Tl₂Ga₂Se₃S [Fmm2] | r2SCAN | net magnetic moment μ: 0.00 μ_B/atom
ThZrMn₁₈Co₂₀ [I4/m] | r2SCAN | D_calc: 8.47 g/cm3 | energy relative to competing phases: 73 meV atom⁻¹ | cohesive energy: 4.24 eV atom⁻¹ | N(E_F): 0.60 per eV per atom
Sc₂Hf₄Ta₂C₇ [R3̄m] | r2SCAN | atomic volume: 12.9 Å³/atom
ordered AlAs₀.₂P₀.₈ [Cmc2₁] | r²SCAN+rVV10 | atomic volume: 20.9 Å³/atom
Ba₂AsSe [I4₁/amd] | r2SCAN | modulus of rigidity: 11 GPa | elastic modulus: 31 GPa
LaRu₂Si₂ (001) surface [I4/mmm] | r²SCAN+rVV10 | γ_surf: 1.60 J/m²
LiSbTe₂ [R3̄m] | r²SCANh | atomic volume: 28.5 Å³/atom
AgHg₂InS₄ [Cm] | r²SCAN+rVV10 | lowest formation energy of an A_B + B_A antisite defect pair: -0.07 eV
AlTiTe₃Cl (0001) surface [P3̄m1] | r²SCAN+D4 | work function Φ: 6.55 eV
Th₂Co₂In (001) surface [Immm] | RPBE (remark: on (001), next to Co, In and Th) | dissociative chemisorption energy of N₂ with fragments on neighbouring sites at the RPBE level: -2.37 eV
CuSiB₆ [Cmce] | the study of doping limits (r²SCAN, against HSE06's band edges) | n-type doping limit below the CBM: 1.41 eV
Ti3NbGaGe7 [C2], (110) surface | r2SCAN | γ_surf: 1.39 J/m²